Calculated properties

Crystal  Symmetry  Case  Method  Remark  Result
Ba2MgAg7  P-4m2, #115  Mg_{Ag}^0 center (site 4 of 5), 30-atom cell, from the pure elements  r²SCAN  -  energy of formation 0.02 eV
Au12AgZn3  P4/mmm, #123  v_{Au}^0 center (site 3 of 5), 32-atom cell  r2SCAN+SOC  -  density of states within about 0.4 eV of the Fermi energy 0.289 states/eV per atom
AsSe2  C2/m, #12  two-dimensional structure, 3 layers  LDA  -  E_vac − E_CBM 4.39 eV
Nb2Se3  P3m1, #156  -  rVV10  -  density of states within about 0.2 eV of the Fermi energy 0.510 states/eV per atom
FeCu2Al4  R-3m  (0001) surface, 6.6 Å film  WC  -  computed E_gap 0.00 eV
K2Ti2O5 (potassium dititanate)  C2/m, #12  N_{O} center (next to 1 Ti), 1 in 20  BEEF-vdW  doubtful: it includes the strain energy of another functional's geometry  substitution energy E_sub 5.47 eV
TiNbW2N4  Amm2, #38  C_{N} center (next to 2 Nb, 1 Ti and 3 W), 1 in 12  GGA-PBEsol  -  density of states within about 0.4 eV of the Fermi energy 0.190 states/eV per atom
HfTa7C8  P2/m  neutral Ta vacancy (site 2 of 5), 32-atom cell, from the pure elements  HSE06  doubtful: it includes the strain energy of another functional's geometry  energy of formation 4.58 eV
ZrCuSn  Pnma, #62  -  r²SCAN  -  density of states within about 0.4 eV of the Fermi energy 0.420 states/eV per atom
LuCu2O4  I41/a, #88  Zn_{Cu} center, 1 in 8  GGA-PBEsol  -  a-axis length 5.560 Å; c lattice constant 9.487 Å; doped-site bond distance d_avg, averaged over the 4 nearest neighbours 1.989 Å; volume change per atom 0.647 %
CoMg2In2  P4/mmm, #123  -  PET-OMat-S (machine-learned potential)  doubtful: the cell and its end members may not have kept one structure  CoIn4–CoMg4 mixing energy (Pm-3m endmembers as reference) -53.82 meV atom⁻¹
LiErS2  R-3m, #166  -  MS-PBEl  doubtful: it includes the strain energy of another functional's geometry  ΔEf -1.92 eV per atom